| Compound | Space group | System | Functional | Result |
|---|---|---|---|---|
| Bi2Ge3O9 | P63/m | Ni substituting for Ge, 1 in 6 | DFT (r2SCAN) | M_tot per cell 4 μ_B; maximum site-projected spin moment 2.043 μ_B |
| Sr2Ag4In3Al | P-4m2 | neutral Al-on-Ag antisite (site 3 of 3), 30-atom cell | optB88-vdW | average DOS within approximately ±0.4 eV of the Fermi level 0.490 states/eV per atom |
| RhInBi | F-43m | Fe substituting for Rh, 1 in 8 | DFT (LDA) | average DOS within approximately ±0.4 eV of the Fermi level 0.543 states/eV per atom; spin polarisation near the Fermi level -15.96 %; M_tot per cell 1.933 μ_B; maximum site-projected spin moment 2.276 μ_B |
| VBa₂Se₄ | P2₁/m | - | DFT-PBEsol | volume 28.8 A^3/atom |